Task: estimate the rev-vdW-DF2 result for the band of the antisymmetric Al-F stretch of F bonded to two Al (mixed with the motion of the slab's own bonds; one mode per cell) on amorphous Al2O3 with 7.2 F per nm² (1.1 nm² cell) (remark: not checked against measurements; one small patch, and a learned potential made the glass; less sure, as it couples to atoms that were held).
Answer: IR intensity per cell with the field normal to the surface 1.6 km/mol

Q: What does r2SCAN+rVV10 give for the etch step (*O)SiF3 + HCl(g) → *OH + SiClF3(g) (HCl breaking the last Si-O back bond; once the site has reacted with 2 HF) on silanol-terminated alpha-cristobalite SiO₂ (101) surface, 4.9 OH nm⁻², all single silanols (1.63 nm² cell) (remark: this method missed its lab check on barriers)?
A: The activation energy from the adsorbed state is 1.34 eV, the transition state energy with respect to the separated reactants is 0.85 eV and the energy barrier of the back reaction from the adsorbed products is 0.76 eV.

Task: estimate the B2GP-PLYP-D3(BJ)//ωB97X-D3(BJ) result for gaseous WF2Cl4 (name: tetrachlorodifluorotungsten) (remark: not checked against measurements).
Answer: VIE 11.40 eV, adiabatic ionisation potential (AIP) 10.43 eV, EA_v 3.79 eV, adiabatic electron affinity (AEA) 4.04 eV and vertical electron detachment energy of the anion 4.19 eV

Task: estimate the unimolecular rate theory on PBE0-D3(BJ) result for gaseous Ru(hfac)2(CO)2 (10 Pa in 100 Pa of N2, hfac: hexafluoroacetylacetonate) (remark: the same calculation in ωB97M-V missed its lab check on main-group rates).
Answer: log₁₀ k_uni,tot (s⁻¹), upper bound for one-step decomposition at T = 100 °C -7.0, log₁₀ k_uni,tot (s⁻¹), upper bound for one-step decomposition at T = 200 °C -1.7, log₁₀ k_uni,tot (s⁻¹), upper bound for one-step decomposition at T = 300 °C 1.7, log₁₀ k_uni,tot (s⁻¹), upper bound for one-step decomposition at T = 400 °C 4.1 and temperature at which the upper bound on the total single-step unimolecular decomposition rate constant reaches 0.01 s⁻¹ 195 °C

Q: What does ωB97M-V//ωB97X-D3(BJ) give for the gas-phase reaction Si(OCH3)3(CH2CH2CH3) + SiF(OSiH3)3 → SiF(OCH3)2(CH2CH2CH3) + Si(OCH3)(OSiH3)3 (second reactant: a molecular model of a fluoride; surface modeled: silica) (remark: not checked against measurements)?
A: The reaction enthalpy ΔHr (298 K) is -9.3 kJ/mol, the reaction Gibbs energy ΔrG at 100 °C and 1 bar is -16.8 kJ/mol, the reaction Gibbs energy ΔrG at 200 °C and 1 bar is -18.2 kJ/mol, the reaction Gibbs energy ΔrG at 300 °C and 1 bar is -19.5 kJ/mol and the reaction Gibbs energy ΔrG at 400 °C and 1 bar is -20.7 kJ/mol.

Q: What does r²SCAN give for O vacancy with added N near the amorphous Al₂O₃/amorphous InGaZn₄O₇ interface (1.0 Å into the amorphous InGaZn4O7 from interface 1) (remark: one site in one model; includes a wider rearrangement of the stack; not checked against measurements)?
A: The binding energy of N relative to a free N atom (positive if bound), charge state +1 before and after binding is 4.06 eV.

Task: estimate the scalar-relativistic LDA result for an isolated Cl⁰–Mn⁰ atom pair (lowest electronic state found, relative to the separate atoms) (remark: not checked against measurements).
Answer: pair interaction energy at an interatomic distance of 1.1 Å 38.84 eV, pair interaction energy at an interatomic distance of 1.2 Å 23.75 eV, pair interaction energy at an interatomic distance of 1.3 Å 13.67 eV, pair interaction energy at an interatomic distance of 1.4 Å 6.948 eV, pair interaction energy at an interatomic distance of 1.5 Å 2.495 eV and pair interaction energy at an interatomic distance of 1.6 Å -0.392 eV

Task: estimate the RPBE on rescaled r2SCAN geometries result for an isolated 0.8 nm thick (100) slab of CuAl₂ (copper dialuminide) (I4/mcm) (8 atomic layers, both faces Al-terminated and cut 1.09 Å above the next Al layer, with 3.5 F atoms/nm² adsorbed in an ordered layer on the top face).
Answer: DOS at EF per conductor atom 0.329 states/(eV atom)